First-principles data

The etch step Cl2(g) → Cl (held as an anion, near the surface but with no covalent bond to it) + Cl (on the site's own Si and its neighbour Si), with the surface's Si-Si parted (the first reaction of Cl2 near the Si-Ge back bond of (*Ge)(*Si)(*SiCl)SiCl; Ge in place of one of the site's Si neighbours) on dimerized Si(100)-(2×1) with one terminal Si-Cl bond per dimer atom (1.18 nm² supercell) was studied in HSE06-D3(BJ)//r2SCAN+rVV10 (remark: r2SCAN+rVV10 missed its lab check on barriers; another bond may react more easily), where its activation barrier (from the adsorbed state) equals 0.82 eV, its transition-state energy (relative to the separated reactants) equals 0.63 eV, its reverse barrier equals 0.64 eV and its overall barrier (largest rise from any state to a later one) equals 0.82 eV. Within r2SCAN, near-interface V_O, SiO2 on Si-strained Si0.75Ge0.25(001) (5.6 Å into the a-SiO2 from interface 1) (remark: one site in one model; shallow levels aren't counted) is found to have a stable charge across the gap of Si0.75Ge0.25 of 0.00 e. the vapor-phase conversion of InCl3 and SiF4 into InCl2F and SiClF3 by exchange of ligands was studied in PW6B95-D3(BJ)//ωB97X-D3(BJ) (remark: not checked against measurements; the saddle lies below the separated products; part of the path wasn't followed, so the barrier may be higher), where its transition-state enthalpy at 298 K (relative to the separated reactants, singlet path) equals 57.0 kJ/mol. SiClOCH3 adsorbed on Si-terminated ZrSi2(021) (axes c < a < b) was studied in r2SCAN+rVV10//rev-vdW-DF2 (remark: the same calculation in rev-vdW-DF2 missed its lab check), where its formation energy (against CH4(g), H2O(g), SiH4(g), HCl(g) and H2(g)) equals -1.51 eV.